Within optB88-vdW, Al3CuPtRh (Pmm2) (constrained to the NiPtCuAl3 lattice) is found to have an electronic DOS in a window of about ±0.2 eV centered on the Fermi energy of 0.498 states/eV per atom.

CoIn3Pd4 (P2/m) was studied in hybrid DFT (HSE06), where its electronic DOS in a window of about ±0.4 eV centered on the Fermi energy equals 0.270 states/eV per atom and its maximum spin magnetic moment on a single atom equals 1.991 Bohr magnetons.

CMo3N3Nb (P3m1) (ε_biax = +2.4% in the (0001) plane) was studied in DFT (r2SCAN), where its strain along the (0001) plane normal equals -1.353 %.

Al2Ti5W (P-4m2) was studied in HSEsol, where its electronic DOS in a window of about ±0.2 eV centered on the Fermi energy equals 0.718 states/eV per atom, its spin polarization around the Fermi energy equals 46.41 % and its maximum spin magnetic moment on a single atom equals 0.797 Bohr magnetons.

Within DFT-PBEsol, CeMgZn (P63/mmc) is found to have an enthalpy of formation of -0.1 eV atom⁻¹.

stannite Cu2ZnSiTe4 (I-42m) (+3% uniaxial strain along [110], other dimensions held) was studied in TASK, where its computed Eg equals 0.7 eV. In the lab, unstrained Cu2ZnSiTe4 (stannite, I-42m) shows a band gap of 1.47 eV (300 K, direct).

FeGeSm (P4/nmm) was studied in DFT (r2SCAN), where its magnetic moment equals 2.8 μB/atom.

Within DFT (r2SCAN), BiO6Sr2Zr (P21/c) (uniaxial strain ε = -0.75% along [010]) is found to have an electronic DOS in a window of about ±0.4 eV centered on the Fermi energy of 0.204 states/eV per atom, a ΔE vs. the undeformed cell of 0.483 meV atom⁻¹ and a uniaxial stress σ (positive in tension) of -1.254 GPa.